Calculated properties

Calculations on C15 Cr₂Zr with LDA yield a net magnetic moment μ of 0.0 Bohr magnetons per atom.
With r²SCAN+D4, we obtain for gillespite (BaFeO₁₀Si₄) (remark: in its own antiferromagnetic order) a net magnetic moment μ of 0.0 Bohr magnetons per atom.